DFT results

Q: What does r²SCAN+U give for Sr2Fe2O5 (Pbcm)?
A: The K0 is 128 GPa.

Task: estimate the HSE06 hybrid DFT result for AlMn3NaO8 (R-3m).
Answer: Young's modulus E from the HSE06 hybrid functional 108 GPa, HSE06 shear modulus G 44 GPa, K_HSE06 68 GPa and specific modulus 30.2 GPa cm³/g

Task: estimate the r2SCAN meta-GGA result for MoHgAg2S4 (I-42m).
Answer: net magnetic moment μ 0.00 μ_B/atom

Task: estimate the r2SCAN meta-GGA result for Ir3Ca (P-3m1) (remark: the magnetic order is undecided).
Answer: net magnetic moment μ 0.00 μ_B/atom

Q: What does r2SCAN meta-GGA give for ReSrO3 (Pnma)?
A: The ΔHf is -2.31 eV/atom.

Task: estimate the HSE06 hybrid DFT result for Cu2SrBaS3 (P21).
Answer: atomic volume 22.3 Å³ per atom

Q: What does r2SCAN meta-GGA give for BaMgPb (P4/nmm)?
A: The modulus of elasticity in shear is 21 GPa and the tensile modulus is 51 GPa.

Task: estimate the r²SCAN+rVV10 result for Nb3SbS6 (R3m) (remark: the magnetic order is undecided).
Answer: largest site-resolved magnetic moment 0.09 Bohr magnetons, magnetisation μ0M 0.01 T, unsigned degree of spin polarisation at EF 6 % and energy advantage of parallel spin alignment over the best alternative arrangement 3 meV per magnetic atom

Q: What does r2SCAN meta-GGA give for Ru2CaO5 (Pnma) (spin-restricted)?
A: The calculated band-gap energy is 0.00 eV.

Q: What does r2SCAN meta-GGA give for bismuth oxide (I-43d)?
A: The r2SCAN-calculated ε_inf is 4.06.

Task: estimate the r2SCAN meta-GGA result for MoGa2Si (C2/c).
Answer: volumetric mass density 6.13 g/cm^3, decomposition energy ΔEd (compound minus competing phases) 108 meV atom⁻¹, cohesive energy 4.17 eV/atom and N(EF) 0.17 per eV per atom

Task: estimate the r2SCAN meta-GGA result for MoCoSrN3 (P-1).
Answer: atomic volume 15.0 Å³ per atom

Q: What does r²SCAN+U give for NiTiMoO6 (P-1)?
A: The ΔHf is -2.16 eV/atom.

Task: estimate the r2SCAN meta-GGA result for a (201)-oriented surface of BeB2O4 (Pna21) (remark: may be polar).
Answer: surface energy per unit area 1.61 J/m^2

Task: estimate the r2SCAN meta-GGA result for GaInZn3N4 (P1).
Answer: calculated Eg (direct) 0.12 eV

Task: estimate the r2SCAN meta-GGA result for a (10-14)-oriented surface of calcite-type aluminum orthoborate.
Answer: ionization energy 7.83 eV

Q: What does r²SCAN+rVV10 give for Sn2Cr2S5 (P-1)?
A: The volumetric mass density is 4.48 g/cm^3, the decomposition energy ΔEd (compound minus competing phases) is 100 meV atom⁻¹ and the cohesive energy is 4.03 eV/atom.

Q: What does r2SCAN meta-GGA give for cubic perovskite SrCoO3 (Pm-3m)?
A: The K0 is 157 GPa.

Q: What does HSE06 hybrid DFT give for VOsNa2O6 (C2/m)?
A: The atomic volume is 10.5 Å³ per atom.

Task: estimate the r2SCAN meta-GGA result for a (11-20)-oriented surface of Cr8Zn2CuGdS16 (R3m).
Answer: ionization energy 5.52 eV

Task: estimate the r2SCAN meta-GGA result for CaSi2B2O8 (P-1).
Answer: volumetric mass density 3.77 g/cm^3, decomposition energy ΔEd (compound minus competing phases) 159 meV atom⁻¹ and cohesive energy 6.41 eV/atom
Experiment gives CaSi2B2O8 (danburite, Pnma) a density of 3 g/cm³ (single crystal).

Q: What does r2SCAN meta-GGA give for Ga4Si (P63/mmc)?
A: The atomic volume is 20.9 Å³ per atom.

Q: What does r2SCAN meta-GGA give for Hf6Zr2C (P-3m1) (no spin)?
A: The volumetric mass density is 11.31 g/cm^3, the cohesive energy is 6.59 eV/atom and the N(EF) is 0.588 per eV per atom.

Task: estimate the r2SCAN meta-GGA result for ScCu5O4 (Pc).
Answer: volumetric mass density 6.19 g/cm^3, decomposition energy ΔEd (compound minus competing phases) 58 meV atom⁻¹, cohesive energy 4.78 eV/atom and N(EF) 0.12 per eV per atom

Task: estimate the r2SCAN meta-GGA result for MoZrN2 (P63/mmc).
Answer: modulus of elasticity in shear 176 GPa and tensile modulus 439 GPa

Q: What does r2SCAN meta-GGA give for NbZrC2 (R-3m)?
A: The ΔHf is -0.84 eV/atom.

Task: estimate the r2SCAN meta-GGA result for AlPtMn2 (Pnma).
Answer: largest site-resolved magnetic moment 3.77 Bohr magnetons, magnetisation μ0M 0.03 T, unsigned degree of spin polarisation at EF 2 % and energy advantage of parallel spin alignment over the best alternative arrangement -66 meV per magnetic atom

Q: What does r2SCAN meta-GGA give for TaSrSO7 (P-1)?
A: The atomic volume is 14.2 Å³ per atom.

Q: What does r2SCAN meta-GGA give for MnCaTe2 (P4/nmm)?
A: The net magnetic moment μ is 0.00 μ_B/atom.

Q: What does r²SCAN+rVV10 give for MgCaTe2 (R-3m)?
A: The atomic volume is 28.9 Å³ per atom.

Task: estimate the HSE06 hybrid DFT result for Na3Si3N5 (P21).
Answer: net magnetic moment μ 0.00 μ_B/atom

Q: What does r2SCAN meta-GGA give for Mn3Ti2Zr3 (R3m)?
A: The largest site-resolved magnetic moment is 3.07 Bohr magnetons, the magnetisation μ0M is 0.00 T, the unsigned degree of spin polarisation at EF is 0.00 % and the energy advantage of parallel spin alignment over the best alternative arrangement is -48 meV per magnetic atom.